[r2SCAN+D4] YBi2O3Cl3 (P21/m): density = 6.63 g/cm³, energy above competing phases = 3 meV/atom